Simulation summary

a single Mo adatom on Cu(111) with 0.25 ML Pb substituted into the top layer was studied in transition-state theory on RPBE with r2SCAN+rVV10's prefactor (remark: not checked against measurements; the adatom is metastable, as it's lower once it enters or rearranges the surface; functionals disagree on its spin; the added element's arrangement is assumed), where its adatom hop rate per path along the easy diffusion direction at 25 °C equals 3500 s⁻¹, its adatom hop rate per path along the easy diffusion direction at 100 °C equals 200000 s⁻¹, its adatom hop rate per path along the easy diffusion direction at 250 °C equals 2e+07 s⁻¹ and its adatom hop rate per path along the easy diffusion direction at 400 °C equals 2.6e+08 s⁻¹. an individual molybdenum adatom on a two-monolayer pseudomorphic copper film on Co(0001) was studied in transition-state theory on r2SCAN+rVV10 with RPBE's prefactor (remark: not checked against measurements; the added element's arrangement is assumed; only a scale, as the barrier is under 3 kT), where its adatom hop rate per path along the easy diffusion direction at 25 °C equals 9.2e+11 s⁻¹, its adatom hop rate per path along the easy diffusion direction at 100 °C equals 9.9e+11 s⁻¹, its adatom hop rate per path along the easy diffusion direction at 250 °C equals 1.1e+12 s⁻¹ and its adatom hop rate per path along the easy diffusion direction at 400 °C equals 1.1e+12 s⁻¹. an Ir adatom on Rh(110) was studied in transition-state theory on RPBE with PBEsol's prefactor (remark: the same calculation in r2SCAN+rVV10 missed its lab check on barriers; functionals disagree on its spin), where its adatom hop rate per path along the easy diffusion direction at 25 °C equals 11 s⁻¹, its adatom hop rate per path along the easy diffusion direction at 100 °C equals 1900 s⁻¹, its adatom hop rate per path along the easy diffusion direction at 250 °C equals 640000 s⁻¹ and its adatom hop rate per path along the easy diffusion direction at 400 °C equals 1.6e+07 s⁻¹. Within transition-state theory on PBEsol with r2SCAN+rVV10's prefactor, a single Cu adatom on one layer of pseudomorphic W on Ru(0001) (remark: not checked against measurements; the added element's arrangement is assumed) is found to have an adatom hop rate per path along the easy diffusion direction at 25 °C of 3.9e+10 s⁻¹ and an adatom hop rate per path along the easy diffusion direction at 100 °C of 8.4e+10 s⁻¹.